First-principles data

Formula, System, Theory, Remark, Result
α-cristobalite SiO2(101) slab with single (Q3) silanols at a coverage of 4.9 nm⁻², "C atom (in C7H9Ru; bonded to 3 C and Ru) of the adsorbed product of the step O-H* + Ru(EtCp)(dmpd) → O-Ru(EtCp)* + Hdmpd (dmpd = 2,4-dimethylpentadienyl), surface coverage 0.61 nm⁻²", r²SCAN ΔSCF on r²SCAN+rVV10 geometries, not checked against measurements; the product may have lower forms, "core-level C 1s binding-energy shift (relative to C bonded to 3 C and Ru in gaseous Ru(EtCp)(dmpd), 1.42, 1.43, 1.50 and 2.23 Å from its heavy neighbours) 0.48 eV; initial-state part of the C 1s shift (relative to C bonded to 3 C and Ru in gaseous Ru(EtCp)(dmpd), 1.42, 1.43, 1.50 and 2.23 Å from its heavy neighbours) 0.76 eV; final-state (screening) part of the C 1s shift (relative to C bonded to 3 C and Ru in gaseous Ru(EtCp)(dmpd), 1.42, 1.43, 1.50 and 2.23 Å from its heavy neighbours) -0.28 eV"
bare Ru(0001), "C atom (bonded to 2 C, and to 3 Ru of the surface; one of 2 alike) of intact adsorbed 3-hexyne, coverage 0.99 per nm²", PBEsol ΔSCF on r²SCAN+rVV10 geometries, not checked against measurements, "core-level C 1s binding-energy shift (relative to C bonded to 2 C in gaseous hexyne, after adding the adsorbate-free surface's work function) -0.50 eV"